First-principles data

According to PET-MAD-S 1.6 (machine-learned potential), orthorhombic Bi<sub>2</sub>Sc<sub>4</sub>AsTe (Cmmm) has a formation energy of -1.17 eV/atom.
According to PBEsol, cubic Mg<sub>4</sub>P<sub>6</sub>N<sub>12</sub>S (I-43m) has a formation energy of -0.95 eV/atom.
At the PBEsol level, tetragonal B<sub>4</sub>CO<sub>4</sub> (I-4) shows a formation energy of -1.82 eV/atom.
According to PET-MAD-S 1.6 (machine-learned potential), tetragonal Mo<sub>3</sub>RuNb<sub>4</sub> (P4/mmm) has a formation energy of -0.18 eV/atom.
According to SCAN, orthorhombic Al<sub>2</sub>Ti<sub>3</sub>La<sub>3</sub>C<sub>2</sub> (Fmmm) has a formation energy of -0.22 eV/atom.
According to vdW-DF2, rhombohedral Ga<sub>2</sub>B<sub>2</sub>P<sub>3</sub>Sb (R3m) has a formation energy of -0.06 eV/atom.
At the PET-OMat-S (machine-learned potential) level, rhombohedral BiLi<sub>2</sub>NaBr<sub>6</sub> (R3) shows a formation energy of -1.36 eV/atom.
At the HSE06 level, orthorhombic CoIrRuTa (Pmmm) (remark: doubtful: it includes the strain energy of another functional's geometry) shows a formation energy of -0.33 eV/atom.
According to HSE06, hexagonal VMoS<sub>4</sub> (P-6m2) (remark: doubtful: it includes the strain energy of another functional's geometry) has a formation energy of -0.99 eV/atom.
According to r²SCAN+D3(BJ)-ATM+SOC, orthorhombic Zn<sub>2</sub>Cd<sub>3</sub>Se<sub>2</sub>Te<sub>3</sub> (Imm2) (remark: doubtful: it includes the strain energy of another functional's geometry) has a formation energy of -0.60 eV/atom.
At the rVV10 level, hexagonal GdHAt<sub>2</sub> (P6<sub>3</sub>/mmc) shows a formation energy of -1.18 eV/atom.
At the SevenNet-0 (machine-learned potential) level, hexagonal WSTe (P-6m2) (remark: doubtful: it includes the strain energy of another functional's geometry) shows a formation energy of -0.43 eV/atom.
According to optB88-vdW, Y2SnSe (R-3m) has a formation energy of -1.31 eV/atom.
At the SevenNet-0 (machine-learned potential) level, Ag8SF6 (R-3) shows a formation energy of -0.81 eV/atom.
At the PET-OMat-S (machine-learned potential) level, ZrNbMn2 (P4/mmm) shows a formation energy of -0.12 eV/atom.
According to PET-MAD-S 1.6 (machine-learned potential), trigonal YCdRbCl<sub>6</sub> (P312) has a formation energy of -2.18 eV/atom.
At the r2SCAN level, SnHfZn2Mg2O8 (C2/m) shows a formation energy of -2.50 eV/atom.
At the PBEsol level, tetragonal Ru<sub>3</sub>WTi<sub>4</sub> (I4/mmm) shows a formation energy of -0.53 eV/atom.
According to r2SCAN, RbKMg2Sb2 (P4mm) has a formation energy of -0.73 eV/atom.
According to PBEsol, hexagonal AgBaP (P6<sub>3</sub>/mmc) has a formation energy of -0.78 eV/atom.
According to LDA, orthorhombic Ti<sub>2</sub>ZrWN<sub>4</sub> (Pmm2) (remark: doubtful: it includes the strain energy of another functional's geometry) has a formation energy of -1.70 eV/atom.
According to SevenNet-l3i5 (machine-learned potential), trigonal MoZr<sub>2</sub> (P-3m1) has a formation energy of 0.05 eV/atom.
According to SevenNet-l3i5 (machine-learned potential), TaNi2Cu (I-4m2) has a formation energy of -0.18 eV/atom.
At the MS0 level, tetragonal TiRb<sub>2</sub>Cl<sub>4</sub>Br<sub>2</sub> (I4/mmm) (remark: doubtful: it includes the strain energy of another functional's geometry) shows a formation energy of -1.89 eV/atom.
At the vdW-DF-cx level, tetragonal AlZn<sub>2</sub>Au<sub>4</sub> (I4/mmm) (remark: doubtful: it relaxed to a cell whose proportions differ from the given one's by over 8%) shows a formation energy of -0.18 eV/atom.
At the MACE-MPA-0 (machine-learned potential) level, rhombohedral Al<sub>3</sub>PtY<sub>2</sub> (R-3m) shows a formation energy of -0.82 eV/atom.
According to r2SCAN, LaPtGe (I41md) has a formation energy of -1.21 eV/atom.
According to r2SCAN, tetragonal GaCdZn<sub>2</sub>Sr (I4mm) has a formation energy of -0.30 eV/atom.
According to r²SCAN+D3(BJ)-ATM, Cs2ScAlTe4 (C2) has a formation energy of -1.21 eV/atom.
At the PET-OMAD-S (machine-learned potential) level, SrCaSn4Se6 (C2/m) shows a formation energy of -0.97 eV/atom.
According to HSE06, orthorhombic ZnSnN2 (Pna21) has a formation energy of 0.02 eV/atom.
At the WC level, monoclinic Sc<sub>3</sub>Cd<sub>3</sub>As<sub>3</sub>SeS<sub>2</sub> (Cm) (remark: doubtful: it includes the strain energy of another functional's geometry) shows a formation energy of -0.75 eV/atom.